First-principles data

At the r2SCAN meta-GGA level, SrCaPt3Zn (space group R3m) (-1.5% uniaxial strain along [1-100]) shows a density of states within about 0.2 eV of the Fermi level of 0.281 states/eV per atom, an energy relative to the unstrained cell of 2.277 meV/atom and a uniaxial stress, positive in tension of -2.541 GPa. According to DFT-LDA, Zr<sub>3</sub>Y (space group No. 25) (remark: doubtful: the average over energy may be far from the value at the Fermi level itself, and can even change the other way) has a density of states within about 0.2 eV of the Fermi level of 0.991 states/eV per atom and a mean Fermi velocity of 2.506 10⁵ m/s. According to PBEsol+SOC, beta1-Ni<sub>3</sub>Si has a density of states within about 0.2 eV of the Fermi level of 0.562 states/eV per atom and a mean Fermi velocity of 1.472 10⁵ m/s. According to vdW-DF3-opt1, CaLaCoCu (space group Amm2) (on the lattice of CaLaIrCu) has a density of states within about 0.2 eV of the Fermi level of 0.786 states/eV per atom and a mean Fermi velocity of 2.903 10⁵ m/s. At the r2SCAN meta-GGA level, YLa<sub>3</sub>O (space group No. 221) (external pressure of 0.5 GPa) shows a density of states within about 0.2 eV of the Fermi level of 0.787 states/eV per atom. At the r2SCAN+rVV10 level, CsO<sub>3</sub> (space group No. 4) (cell parameters taken from RbO<sub>3</sub>) shows a density of states within about 0.2 eV of the Fermi level of 0.928 states/eV per atom. At the WC level, Nb5Mo3 (space group P4/mmm) (at 3 GPa) shows a density of states within about 0.2 eV of the Fermi level of 0.747 states/eV per atom. At the rev-vdW-DF2 level, PdPtHf<sub>4</sub> (space group No. 123) (+2.4% strain applied along the [001] axis) shows a density of states within about 0.2 eV of the Fermi level of 0.589 states/eV per atom and a uniaxial stress, positive in tension of 1.882 GPa. At the r2SCAN+rVV10 level, VW (space group No. 221) shows a density of states within about 0.2 eV of the Fermi level of 0.808 states/eV per atom and a mean Fermi velocity of 5.841 10⁵ m/s. At the PBEsol+U+D3(BJ)-ATM level, Pr<sub>2</sub>CaS<sub>3</sub> (space group No. 164) shows a density of states within about 0.2 eV of the Fermi level of 0.457 states/eV per atom, a spin polarisation near the Fermi level of 67.23 % and a largest spin moment on one atom of 2.565 μB. At the DFT (PBEsol) level, ordered MoSi<sub>0.5</sub>Ge<sub>0.5</sub> (space group No. 65) (cell parameters taken from Ti<sub>2</sub>SiGe) shows a density of states within about 0.2 eV of the Fermi level of 0.917 states/eV per atom and a mean Fermi velocity of 4.499 10⁵ m/s. At the HSE06 hybrid DFT level, Au<sub>2</sub>RhSc (space group No. 123) (-3% strain applied along the [110] axis) shows a density of states within about 0.2 eV of the Fermi level of 0.099 states/eV per atom and a uniaxial stress, positive in tension of -6.549 GPa. According to HISS+SOC, Bi<sub>3</sub>AuCo (space group No. 11) ((001) plane strained biaxially by +2%) has a density of states within about 0.2 eV of the Fermi level of 0.310 states/eV per atom. According to DFT (PBEsol), Li6InSn (space group P-6m2) (on the lattice of Mg6InSn) has a density of states within about 0.2 eV of the Fermi level of 0.460 states/eV per atom. At the DFT (PBEsol) level, HgCu4 (space group I4/m) (-1% uniaxial strain along [110]) shows a density of states within about 0.2 eV of the Fermi level of 0.286 states/eV per atom, an energy relative to the unstrained cell of 0.323 meV/atom and a uniaxial stress, positive in tension of -0.634 GPa. At the DFT (PBEsol) level, Hf3CO2 (space group Immm) (on the lattice of Hf3CN2) shows a density of states within about 0.2 eV of the Fermi level of 0.326 states/eV per atom.